Task: estimate the transition-state theory on HSE06-D3(BJ)//r2SCAN+rVV10 result for the reaction O-H* + HfCpCl3 → O-HfCl3* + CpH (HfCpCl3 = trichloro(cyclopentadienyl)hafnium) on a-Al$_2$O$_3$ (7.2 OH/nm²) (1.11 nm² surface unit cell, gas-phase pressure of 10 Pa) (remark: r2SCAN+rVV10 missed its lab check on sticking probabilities; a higher saddle may lie on the way; includes a surface proton's move; one patch of a glass that a learned potential made; other bonds change too; the slab has a lower form; with estimated vibrations).
Answer: log10(net TOF / s⁻¹) at 150 °C, without competing reactions -1.7, log10(net TOF / s⁻¹) at 250 °C, without competing reactions 0.9, log10(net TOF / s⁻¹) at 350 °C, without competing reactions 2.5 and log10(net TOF / s⁻¹) at 450 °C, without competing reactions 2.4